First-principles data

When Fm-3m SrCl2(110) on Fd-3m Ge(110) is calculated with r2SCAN+rVV10 with HSE06 band edges, the valence band discontinuity ΔE_v (positive if higher in the film) is -3.71 eV and the conduction band discontinuity ΔE_c (positive if higher in the film) is 2.27 eV. When CsCuO(010) (Cmcm) on top of CuInO₂(011̄2) (R3̄m), lattice match 2 is calculated with r2SCAN+rVV10 with HSE06 band edges, the valence band discontinuity ΔE_v (positive if higher in the film) is -0.570 eV and the conduction band discontinuity ΔE_c (positive if higher in the film) is -0.0693 eV. When AgLaOS(001) (P4/nmm) on top of Si₃N₄(101̄0) (P31c) is calculated with r2SCAN+rVV10 with HSE06 band edges, the valence band discontinuity ΔE_v (positive if higher in the film) is 0.593 eV and the conduction band discontinuity ΔE_c (positive if higher in the film) is -3.16 eV. When Pmmn CrSBr(001) on P63/mmc WSe2(0001) is calculated with r2SCAN+rVV10 with HSE06 band edges, the valence band discontinuity ΔE_v (positive if higher in the film) is -1.47 eV and the conduction band discontinuity ΔE_c (positive if higher in the film) is -1.15 eV. When MgF₂(110) (P4₂/mnm) on top of RuSi(110) (P2₁3), lattice match 2 is calculated with r2SCAN+rVV10 with HSE06 band edges, the valence band discontinuity ΔE_v (positive if higher in the film) is -5.66 eV and the conduction band discontinuity ΔE_c (positive if higher in the film) is 3.27 eV. When PbI₂(0001) (P6₃mc) [4H polytype] on top of GaS(0001) (P6₃/mmc) is calculated with r2SCAN+rVV10 with HSE06 band edges, the valence band discontinuity ΔE_v (positive if higher in the film) is -0.447 eV and the conduction band discontinuity ΔE_c (positive if higher in the film) is -0.526 eV. We ran r2SCAN+rVV10 with HSE06 band edges on P4/nmm Bi2OS2(001) on I4/mmm Sr2TiO4(001), fit 2 and found that its valence band discontinuity ΔE_v (positive if higher in the film) is 1.17 eV and its conduction band discontinuity ΔE_c (positive if higher in the film) is -1.43 eV. When SiSe₂(010) (Ibam) on top of RbMnF₃(100) (Pm3̄m) is calculated with r2SCAN+rVV10 with HSE06 band edges, the valence band discontinuity ΔE_v (positive if higher in the film) is -0.650 eV and the conduction band discontinuity ΔE_c (positive if higher in the film) is -3.48 eV. We ran r2SCAN+rVV10 with HSE06 band edges on P2/c InTaO4(110) on F-43m SiC(110) and found that its valence band discontinuity ΔE_v (positive if higher in the film) is -2.25 eV and its conduction band discontinuity ΔE_c (positive if higher in the film) is 0.889 eV. We ran r2SCAN+rVV10 with HSE06 band edges on SnO₂(110) (P4₂/mnm) on top of SrTiO₃(110) (Pm3̄m) and found that its valence band discontinuity ΔE_v (positive if higher in the film) is -0.966 eV and its conduction band discontinuity ΔE_c (positive if higher in the film) is -1.45 eV. Experiment gives the interface of SnO2 with SrTiO3 a valence band offset of 0.85 eV (SrTiO3's edge is the higher). When BaZrO₃(110) (Pm3̄m) on top of ZnTe(110) (F4̄3m) is calculated with r2SCAN+rVV10 with HSE06 band edges, the valence band discontinuity ΔE_v (positive if higher in the film) is -3.23 eV and the conduction band discontinuity ΔE_c (positive if higher in the film) is -0.583 eV. When Cu₂SnS₃(010) (Cc) on top of Ca₂Nb₂O₇(110) (Fd3̄m) is calculated with r2SCAN+rVV10 with HSE06 band edges, the valence band discontinuity ΔE_v (positive if higher in the film) is 0.914 eV and the conduction band discontinuity ΔE_c (positive if higher in the film) is -1.41 eV. We ran r2SCAN+rVV10 with HSE06 band edges on ZrO₂(100) (Pca2₁) on top of GeS(001) (Pnma) and found that its valence band discontinuity ΔE_v (positive if higher in the film) is -2.94 eV and its conduction band discontinuity ΔE_c (positive if higher in the film) is 0.868 eV. When TbNiSb(110) (F4̄3m) on top of CuInS₂(110) (I4̄2d) is calculated with r2SCAN+rVV10 with HSE06 band edges (remark: 4f levels left out), the valence band discontinuity ΔE_v (positive if higher in the film) is 0.726 eV and the conduction band discontinuity ΔE_c (positive if higher in the film) is -0.0154 eV. We ran r2SCAN+rVV10 with HSE06 band edges on RuSb₂(101) (Pnnm) on top of Ag₂O(100) (Pn3̄m) and found that its valence band discontinuity ΔE_v (positive if higher in the film) is 0.784 eV and its conduction band discontinuity ΔE_c (positive if higher in the film) is 0.275 eV. We ran r2SCAN+rVV10 with HSE06 band edges on Cu₂ZnGeSe₄(001) (I4̄2m) on top of SrTiO₃(100) (Pm3̄m) and found that its valence band discontinuity ΔE_v (positive if higher in the film) is 1.81 eV and its conduction band discontinuity ΔE_c (positive if higher in the film) is -0.734 eV. We ran r2SCAN+rVV10 with HSE06 band edges on LaAsTe(001) (Pnma) on top of PbClF(001) (P4/nmm) and found that its valence band discontinuity ΔE_v (positive if higher in the film) is 3.36 eV and its conduction band discontinuity ΔE_c (positive if higher in the film) is -0.475 eV. We ran r2SCAN+rVV10 with HSE06 band edges on Pnma Sb2S3(101) on R-3m KYS2(10-11) and found that its valence band discontinuity ΔE_v (positive if higher in the film) is 0.612 eV and its conduction band discontinuity ΔE_c (positive if higher in the film) is -0.855 eV. We ran r2SCAN+rVV10 with HSE06 band edges on R-3m RbPrSe2(10-11) on P-421m BaTe3(100) (remark: 4f levels left out) and found that its valence band discontinuity ΔE_v (positive if higher in the film) is -0.509 eV and its conduction band discontinuity ΔE_c (positive if higher in the film) is 0.623 eV. When ZnTiO₃(0001) (R3̄) on top of BeS(110) (F4̄3m) is calculated with r2SCAN+rVV10 with HSE06 band edges, the valence band discontinuity ΔE_v (positive if higher in the film) is 0.524 eV and the conduction band discontinuity ΔE_c (positive if higher in the film) is 1.21 eV. When Zr₃GeO₈(001) (I4̄2m) on top of HfZrO₄(001) (P2₁) [ferroelectric hafnia (100)] is calculated with r2SCAN+rVV10 with HSE06 band edges, the valence band discontinuity ΔE_v (positive if higher in the film) is -0.222 eV and the conduction band discontinuity ΔE_c (positive if higher in the film) is -0.226 eV. We ran r2SCAN+rVV10 with HSE06 band edges on GeTe(110) (Fm3̄m) on top of CuGaSe₂(101) (I4̄2d) and found that its valence band discontinuity ΔE_v (positive if higher in the film) is 0.947 eV and its conduction band discontinuity ΔE_c (positive if higher in the film) is -0.135 eV. We ran r2SCAN+rVV10 with HSE06 band edges on Fm-3m LiBr(100) on Fm-3m RbF(100), fit 2 and found that its valence band discontinuity ΔE_v (positive if higher in the film) is 1.74 eV and its conduction band discontinuity ΔE_c (positive if higher in the film) is 0.130 eV. When Rb₂PtS₂(001) (Immm) on top of ZnS(110) (F4̄3m) is calculated with r2SCAN+rVV10 with HSE06 band edges, the valence band discontinuity ΔE_v (positive if higher in the film) is 2.94 eV and the conduction band discontinuity ΔE_c (positive if higher in the film) is 1.94 eV. We ran r2SCAN+rVV10 with HSE06 band edges on Ga₂AsP(100) (P4̄m2) [zincblende (110)] on top of YNiBi(110) (F4̄3m) and found that its valence band discontinuity ΔE_v (positive if higher in the film) is -0.718 eV and its conduction band discontinuity ΔE_c (positive if higher in the film) is 0.823 eV. When Al₄CO₄(010) (Cmc2₁) on top of CaGa₄O₇(100) (C2/c) is calculated with r2SCAN+rVV10 with HSE06 band edges, the valence band discontinuity ΔE_v (positive if higher in the film) is 0.920 eV and the conduction band discontinuity ΔE_c (positive if higher in the film) is 1.64 eV. When BaMg₂Bi₂(0001) (P3̄m1) on top of CdSe(111)A (F4̄3m), lattice match 2 is calculated with r2SCAN+rVV10 with HSE06 band edges, the valence band discontinuity ΔE_v (positive if higher in the film) is 1.39 eV and the conduction band discontinuity ΔE_c (positive if higher in the film) is 0.572 eV. We ran r2SCAN+rVV10 with HSE06 band edges on HfO₂(010) (Pbca) on top of Y₃TaO₇(010) (C222₁) and found that its valence band discontinuity ΔE_v (positive if higher in the film) is -2.01 eV and its conduction band discontinuity ΔE_c (positive if higher in the film) is -1.07 eV. We ran r2SCAN+rVV10 with HSE06 band edges on CdCN₂(011̄2) (R3̄m) on top of Ba₄As₂O(001) (I4/mmm), lattice match 2 and found that its valence band discontinuity ΔE_v (positive if higher in the film) is -0.809 eV and its conduction band discontinuity ΔE_c (positive if higher in the film) is 1.66 eV. When RbTmS₂(101̄4) (R3̄m) on top of CaPdF₆(011̄2) (R3̄) is calculated with r2SCAN+rVV10 with HSE06 band edges (remark: 4f levels left out), the valence band discontinuity ΔE_v (positive if higher in the film) is 3.27 eV and the conduction band discontinuity ΔE_c (positive if higher in the film) is 2.01 eV. We ran r2SCAN+rVV10 with HSE06 band edges on WS₂(0001) (P6₃/mmc) on top of RbSmSe₂(0001) (R3̄m) (remark: 4f levels left out) and found that its valence band discontinuity ΔE_v (positive if higher in the film) is -1.09 eV and its conduction band discontinuity ΔE_c (positive if higher in the film) is -2.10 eV. When Pnma Ca2Sn(100) on R3m Sb2TeSe2(0001) is calculated with r2SCAN+rVV10 with HSE06 band edges, the valence band discontinuity ΔE_v (positive if higher in the film) is 0.871 eV and the conduction band discontinuity ΔE_c (positive if higher in the film) is 0.746 eV.